- near-interface H interstitial in SiO$_{2}$/Si(110), Δz = 0.2 Å into Si from interface 1, 1 Si bonded in the +1 state, 1 Si in the -1 state: hybrid DFT (HSE06) (remark: one site in one model; a metastable level; its depth differs with its charge; this method missed its lab check) thermodynamic transition level ε(0/-1) relative to the Si valence band maximum 0.61 eV, (0/-1) charge transition level below the CBM of Si 0.51 eV, trap energy E$_{T}$ − E$_{V}$ for the 0/-1 transition, with respect to the a-SiO$_{2}$ valence band 4.15 eV, trap depth below the conduction band of amorphous SiO$_{2}$, 0/-1 transition 3.33 eV
- near-interface H interstitial in Si$_{3}$N$_{4}$/Si(001), 1.5 Å inside a-Si$_{3}$N$_{4}$ from interface 1, coordinated by 1 N (q = +1) or 1 Si (q = -1): hybrid DFT (HSE06) (remark: one site in one model; this method missed its lab check) thermodynamic transition level ε(+1/-1) relative to the Si valence band maximum 0.92 eV, (+1/-1) charge transition level below the CBM of Si 0.20 eV, trap energy E$_{T}$ − E$_{V}$ for the +1/-1 transition, with respect to the a-Si$_{3}$N$_{4}$ valence band 2.40 eV, trap depth below the conduction band of amorphous Si$_{3}$N$_{4}$, +1/-1 transition 2.05 eV
- an O vacancy near the interface of HfO2/SiO2 on Si(110), 2.9 Å into the amorphous HfO2 from interface 2, the first interface of SiO2 with HfO2, at a site bonded to 4 Hf: hybrid DFT (HSE06) (remark: one site in one model; one charge is only metastable; the defect moves or rebonds away from this site; a nearby site is lower; a lower state of another sort isn't counted; a lower structure may be missing; this method missed its lab check) thermodynamic transition level ε(+2/+1) relative to the Si valence band maximum 2.87 eV, (+2/+1) charge transition level below the CBM of Si -1.74 eV, trap energy E$_{T}$ − E$_{V}$ for the +2/+1 transition, with respect to the a-SiO$_{2}$ valence band 6.58 eV, trap depth below the conduction band of amorphous SiO$_{2}$, +2/+1 transition 0.89 eV, trap energy E$_{T}$ − E$_{V}$ for the +2/+1 transition, with respect to the a-HfO$_{2}$ valence band 5.64 eV, trap depth below the conduction band of amorphous HfO$_{2}$, +2/+1 transition -0.08 eV
- Si dangling bond (backed by two Si and one O) with Sb in place of the Si near the interface of HfO2 on Si(001), 0.5 Å into the silicon from its upper (001) interface with HfO$_{2}$ (interface 1): HISS (remark: one site in one model; the same calculation in HSE06 missed its lab check) thermodynamic transition level ε(0/-2) relative to the Si valence band maximum 1.41 eV
- Si$_{4}$O$_{5}$N$_{2}$/Si(001) interface with a nearby oxygen vacancy, at a depth of 2.7 Å in amorphous Si$_{4}$O$_{5}$N$_{2}$ from interface 2, 2-fold coordinated by Si: TASK (remark: one site in one model; one charge is only metastable; the same calculation in HSE06 missed its lab check) thermodynamic transition level ε(+1/0) relative to the Si valence band maximum -1.05 eV
- an O vacancy near the interface of Hf0.5Zr0.5O2/SiO2 on Si(001), 2.2 Å into the amorphous SiO2 from interface 1, the upper (001) face of Si against SiO2, at a site bonded to 2 Si: TASK (remark: one site in one model; one charge is only metastable; not converged with the cell's size; the same calculation in HSE06 missed its lab check) thermodynamic transition level ε(+2/+1) relative to the Si valence band maximum -1.61 eV, thermodynamic transition level ε(+1/0) relative to the Si valence band maximum -0.49 eV